| Formula | Symmetry | Method | Result |
|---|---|---|---|
| CsBiGeTe3 | P21/m | r2SCAN+rVV10 | mean Bader basin volume (Cs) 39.2 Å³; mean Bader basin volume (Bi) 25.6 Å³; mean Bader basin volume (Ge) 22.2 Å³; mean Bader basin volume (Te) 45.8 Å³ |
| rhombohedral aluminium monosulfide (AlS) | R3̄m | r2SCAN+rVV10 | mean Bader basin volume (Al) 8.2 Å³; mean Bader basin volume (S) 32.3 Å³ |
| orthorhombic La₆PdZn₅ | Cmmm | r²SCAN | mean Bader basin volume (La) 25.1 Å³; mean Bader basin volume (Pd) 30.1 Å³; mean Bader basin volume (Zn) 26.7 Å³ |
| orthorhombic TiIr₂Al₃ | Pmc2₁ | r²SCAN | mean Bader basin volume (Ti) 9.8 Å³; mean Bader basin volume (Ir) 31.0 Å³; mean Bader basin volume (Al) 6.2 Å³ |
| rhombohedral Li₄SrP₂ | R3̄m | r²SCAN | mean Bader basin volume (Li) 3.7 Å³; mean Bader basin volume (Sr) 20.0 Å³; mean Bader basin volume (P) 44.8 Å³ |
| tetragonal La₂RuIrP₂O₂ | P4̄m2 | r²SCAN | mean Bader basin volume (La) 19.2 Å³; mean Bader basin volume (Ru) 16.7 Å³; mean Bader basin volume (Ir) 19.5 Å³; mean Bader basin volume (P) 19.0 Å³; mean Bader basin volume (O) 13.2 Å³ |
| monoclinic Ga₂TiO₅ | P2₁ | r²SCAN | mean Bader basin volume (Ga) 7.3 Å³; mean Bader basin volume (Ti) 7.1 Å³; mean Bader basin volume (O) 13.3 Å³ |
| monoclinic P₁₁H₃ | Cm | r2SCAN+rVV10 | mean Bader basin volume (P) 22.0 Å³; mean Bader basin volume (H) 8.6 Å³ |
| Ce2EuS2F4 | I4/mmm | r²SCAN | mean Bader basin volume (Ce) 18.5 Å³; mean Bader basin volume (Eu) 16.8 Å³; mean Bader basin volume (S) 25.8 Å³; mean Bader basin volume (F) 13.4 Å³ |
| orthorhombic ordered In₁.₅Al₀.₅F₃ | Immm | r²SCAN | mean Bader basin volume (In) 29.0 Å³; mean Bader basin volume (Al) 3.0 Å³; mean Bader basin volume (F) 14.7 Å³ |
| MnInCl6 | C2 | r2SCAN+U+rVV10 | mean Bader basin volume (Mn) 9.4 Å³; mean Bader basin volume (In) 13.5 Å³; mean Bader basin volume (Cl) 29.1 Å³ |
| vanadium aluminium carbide MAX phase | - | r²SCAN | mean Bader basin volume (V) 10.2 Å³; mean Bader basin volume (Al) 16.6 Å³; mean Bader basin volume (C) 10.3 Å³ |
| monoclinic Na₂TiOS₂ | P2₁/c | r²SCAN | mean Bader basin volume (Na) 9.5 Å³; mean Bader basin volume (Ti) 9.4 Å³; mean Bader basin volume (O) 18.7 Å³; mean Bader basin volume (S) 37.9 Å³ |
| triclinic C₂₂H₃₈Cl₂O₈P₂Pt | P1̄ | r2SCAN+rVV10 | mean Bader basin volume (Pt) 25.5 Å³; mean Bader basin volume (H) 6.6 Å³; mean Bader basin volume (C) 7.8 Å³; mean Bader basin volume (P) 9.8 Å³; mean Bader basin volume (O) 13.4 Å³; mean Bader basin volume (Cl) 29.1 Å³ |
| Ba7RhAu3 | Cm | r²SCAN | mean Bader basin volume (Ba) 36.7 Å³; mean Bader basin volume (Rh) 41.5 Å³; mean Bader basin volume (Au) 48.2 Å³ |
| Ca2Pt3Ge5 | Cmc21 | r²SCAN | mean Bader basin volume (Ca) 12.5 Å³; mean Bader basin volume (Pt) 23.5 Å³; mean Bader basin volume (Ge) 17.5 Å³ |